Computed values

* low quartz (silicon(IV) oxide), aluminum dopant on a silicon site, M_tot = 1 μ_B at q = 0, M_tot = 0 μ_B at q = -1: HISS (remark: such values missed their lab check) Franck–Condon shift d_FC in charge state 0, from the geometry of charge state -1 1.22 eV, mean number of phonons emitted (Huang–Rhys factor) on relaxing in charge state 0 from the charge -1 geometry 24, effective mode energy in charge state 0, one-dimensional 0/-1 configuration coordinate 42 meV, Franck–Condon shift d_FC in charge state -1, from the geometry of charge state 0 1.77 eV, mean number of phonons emitted (Huang–Rhys factor) on relaxing in charge state -1 from the charge 0 geometry 29, effective mode energy in charge state -1, one-dimensional 0/-1 configuration coordinate 54 meV
* beta-trisilicon tetranitride [No. 176], carbon at an interstitial site, spin magnetic moments of 1 and 2 μB in charge states +1 and 0, respectively, metastable in charge state 0: DFT (r2SCAN) (remark: such values missed their lab check) Franck–Condon shift d_FC in charge state +1, from the geometry of charge state 0 1.22 eV, mean number of phonons emitted (Huang–Rhys factor) on relaxing in charge state +1 from the charge 0 geometry 16, effective mode energy in charge state +1, one-dimensional +1/0 configuration coordinate 72 meV, effective mode energy in charge state 0, one-dimensional +1/0 configuration coordinate 46 meV, emission FWHM at 0 K for hole capture in charge state 0 0.44 eV
* monoclinic hafnium(IV) oxide [No. 14], arsenic dopant on an oxygen site, O site, CN = 3 (Hf), d_avg = 2.08 Å, M = 1 μB (q = +2), 0 μB (q = +1), metastable at q = +1: hybrid DFT (HSE06) (remark: it has rearranged away from the named sites; one charge is never the lowest (negative U); such values missed their lab check) Franck–Condon shift d_FC in charge state +2, from the geometry of charge state +1 0.91 eV, mean number of phonons emitted (Huang–Rhys factor) on relaxing in charge state +2 from the charge +1 geometry 23, effective mode energy in charge state +2, one-dimensional +2/+1 configuration coordinate 33 meV, Franck–Condon shift d_FC in charge state +1, from the geometry of charge state +2 0.94 eV, mean number of phonons emitted (Huang–Rhys factor) on relaxing in charge state +1 from the charge +2 geometry 23, effective mode energy in charge state +1, one-dimensional +2/+1 configuration coordinate 33 meV
* 4H-carborundum, rhodium at an interstitial site, spin magnetic moments of 2 and 1 μB in charge states +1 and 0, respectively, metastable in charge state +1: DFT (r2SCAN) (remark: a lower electronic state was found; such values missed their lab check) Franck–Condon shift d_FC in charge state +1, from the geometry of charge state 0 0.37 eV, mean number of phonons emitted (Huang–Rhys factor) on relaxing in charge state +1 from the charge 0 geometry 13, effective mode energy in charge state +1, one-dimensional +1/0 configuration coordinate 23 meV, Franck–Condon shift d_FC in charge state 0, from the geometry of charge state +1 0.60 eV, mean number of phonons emitted (Huang–Rhys factor) on relaxing in charge state 0 from the charge +1 geometry 13, effective mode energy in charge state 0, one-dimensional +1/0 configuration coordinate 41 meV
* diamond cubic elemental silicon [No. 227], rhenium at an interstitial site, M_tot = 0 μ_B at q = +1, M_tot = 1 μ_B at q = 0: DD-r2SCAN (remark: such values missed their lab check) Franck–Condon shift d_FC in charge state +1, from the geometry of charge state 0 0.02 eV, mean number of phonons emitted (Huang–Rhys factor) on relaxing in charge state +1 from the charge 0 geometry 0.73, effective mode energy in charge state +1, one-dimensional +1/0 configuration coordinate 30 meV, Franck–Condon shift d_FC in charge state 0, from the geometry of charge state +1 0.02 eV, mean number of phonons emitted (Huang–Rhys factor) on relaxing in charge state 0 from the charge +1 geometry 0.72, effective mode energy in charge state 0, one-dimensional +1/0 configuration coordinate 30 meV
* wurtzite GaN [P63mc], interstitial Ga, net spin 1 μB at charge +2 and 0 μB at charge +1: HISS (remark: such values missed their lab check) Franck–Condon shift d_FC in charge state +2, from the geometry of charge state +1 1.05 eV, Franck–Condon shift d_FC in charge state +1, from the geometry of charge state +2 1.18 eV
* HfSiO4 (hafnium(IV) silicate) [No. 141], vacancy on the silicon sublattice, spin magnetic moments of 1 and 2 μB in charge states -1 and -2, respectively, metastable in charge state -2: DFT (r2SCAN) (remark: one charge is never the lowest (negative U); a lower electronic state was found; such values missed their lab check) Franck–Condon shift d_FC in charge state -1, from the geometry of charge state -2 1.08 eV, mean number of phonons emitted (Huang–Rhys factor) on relaxing in charge state -1 from the charge -2 geometry 36, effective mode energy in charge state -1, one-dimensional -1/-2 configuration coordinate 24 meV, Franck–Condon shift d_FC in charge state -2, from the geometry of charge state -1 0.95 eV, mean number of phonons emitted (Huang–Rhys factor) on relaxing in charge state -2 from the charge -1 geometry 33, effective mode energy in charge state -2, one-dimensional -1/-2 configuration coordinate 22 meV
* α-aluminum(III) oxide, vacancy on the aluminum sublattice, M_tot = 3 μ_B at q = 0, M_tot = 2 μ_B at q = -1: HISS (remark: the spin is unsure; such values missed their lab check) Franck–Condon shift d_FC in charge state 0, from the geometry of charge state -1 1.57 eV, mean number of phonons emitted (Huang–Rhys factor) on relaxing in charge state 0 from the charge -1 geometry 22, effective mode energy in charge state 0, one-dimensional 0/-1 configuration coordinate 64 meV, Franck–Condon shift d_FC in charge state -1, from the geometry of charge state 0 1.51 eV, mean number of phonons emitted (Huang–Rhys factor) on relaxing in charge state -1 from the charge 0 geometry 20, effective mode energy in charge state -1, one-dimensional 0/-1 configuration coordinate 66 meV
* monoclinic zirconium(IV) oxide, osmium dopant on a zirconium site, spin magnetic moments of 0 and 1 μB in charge states -2 and -3, respectively, metastable in charge state -2: HISS (remark: a lower electronic state was found; one charge is never the lowest (negative U); from an extrapolated curve; such values missed their lab check) Franck–Condon shift d_FC in charge state -3, from the geometry of charge state -2 3.38 eV
* rutile germanium(IV) oxide, titanium dopant on a germanium site, M_tot = 0 μ_B at q = 0, M_tot = 1 μ_B at q = -1: DFT (r2SCAN) (remark: one charge would lose its carrier to a band; such values missed their lab check) Franck–Condon shift d_FC in charge state 0, from the geometry of charge state -1 0.72 eV, mean number of phonons emitted (Huang–Rhys factor) on relaxing in charge state 0 from the charge -1 geometry 9.2, effective mode energy in charge state 0, one-dimensional 0/-1 configuration coordinate 69 meV, effective mode energy in charge state -1, one-dimensional 0/-1 configuration coordinate 59 meV, emission FWHM at 0 K for hole capture in charge state -1 0.58 eV
* ZB gallium monoarsenide, nickel at an interstitial site, spin magnetic moments of 1 and 0 μB in charge states +1 and 0, respectively, metastable in charge state 0: hybrid DFT (HSE06) (remark: such values missed their lab check) Franck–Condon shift d_FC in charge state +1, from the geometry of charge state 0 0.23 eV, Franck–Condon shift d_FC in charge state 0, from the geometry of charge state +1 0.61 eV
* cubic diamond (carbon), fluorine on a lattice site, M_tot = 0 μ_B at q = +1, M_tot = 1 μ_B at q = 0: DD-r2SCAN (remark: such values missed their lab check) Franck–Condon shift d_FC in charge state +1, from the geometry of charge state 0 0.18 eV, mean number of phonons emitted (Huang–Rhys factor) on relaxing in charge state +1 from the charge 0 geometry 3.8, effective mode energy in charge state +1, one-dimensional +1/0 configuration coordinate 47 meV, Franck–Condon shift d_FC in charge state 0, from the geometry of charge state +1 0.35 eV, mean number of phonons emitted (Huang–Rhys factor) on relaxing in charge state 0 from the charge +1 geometry 5.5, effective mode energy in charge state 0, one-dimensional +1/0 configuration coordinate 64 meV